## CSi₃ [R3m]
PBEsol results
calculated band gap: 0.00 eV

## Ga₂CS [R3m]
HSE06@PBE results
calculated band gap: 1.71 eV